Simulation summary

crystal, system, theory, mean Pb–O(hydroxo) distance [Å], average number of HBs donated to the outer solvating waters, avg. no. of H-bonds accepted from outer H₂O
[Pb(OH)₃]⁻(aq), "trigonal pyramidal, S = 0", B3LYP-D4/C-PCM with 12 explicit outer waters, 2.302, 2, 5.5